{"formula": "Ni9Al6Si10", "sg": "Imm2", "xc": "DFT-r2SCAN", "average volume per atom [Å^3/atom]": 13}